HSE06 run on Zn₂SnO₄ (space group P4₁22), Na incorporated on the Zn sublattice, 4a site, CN = 6 (O), d_avg = 2.12 Å finished: shortest Na–O separation, defect charge +1 = 2.13 angstrom, distance of the Na atom from the lattice site, charge +1 = 0.29 angstrom, shortest Na–O separation, defect charge 0 = 2.20 angstrom, distance of the Na atom from the lattice site, charge 0 = 0.07 angstrom, shortest Na–O separation, defect charge -1 = 2.22 angstrom, distance of the Na atom from the lattice site, charge -1 = 0.03 angstrom
r2SCAN run on α-NbO₂ (space group I4₁/a), interstitial Na atom finished: shortest Na–O separation, defect charge +1 = 2.03 angstrom